Simulation summary

PBE0@PBE predicts that the (001) surface of cotunnite-type zirconia (9.7 Å film) has an ionization potential of 9.06 eV.
SevenNet-0 (machine-learned potential) predicts that N-site C ($\mathrm{C_{N}}$) in La$_2$NP (No. 166) (under +1% of biaxial strain in the (0001) plane ({111} on the underlying cubic axes), 1 in 7) has a substitution energy of 2.94 eV.
Measurements on SiO2 (amorphous) find an ionisation energy of 9.4 eV. GGA-PBEsol gives the (0001) surface of quartz (silica) (No. 154) (5.4 Å film) an ionization potential of 8.26 eV.
r2SCAN+SOC gives the (110) surface of W$_2$Ti (No. 12) (7.8 Å film) (remark: doubtful: it includes the strain energy of another functional's geometry) a surface energy of 3.19 J/m².
CHGNet 0.3.0 (machine-learned potential) gives SnV$_3$O$_8$ (No. 71) a volume of 10.9 Å³ per atom.
PET-OMat-S (machine-learned potential) gives ordered Hf$_{0.5}$Zr$_{0.5}$Si (No. 26) (remark: without LO-TO splitting) a top optical phonon of 388 cm⁻¹.
PET-MAD-S 1.6 (machine-learned potential) predicts that WNbSi$_4$ (No. 11) has a shear modulus (Hill average) of 158.8 GPa and a Young's modulus (Hill average) of 366.5 GPa.
LDA predicts that ordered Mg$_{0.75}$Zn$_{0.25}$O (No. 221) has an energy of mixing from MgO and ZnO in the Fm-3m structure of -8.983 meV/atom.